NiAg2Cu4 [R3m] by DFT-PBEsol => volume 12.9 Å³/atom
hexagonal WS2, substitutional Er impurity at the W site, substitution level 1/8 by rVV10 => lattice constant a 3.287 Å, lattice constant c 12.36 Å, mean distance from the doped site to its 6 nearest neighbours 2.593 Å, change in volume per atom 3.658 %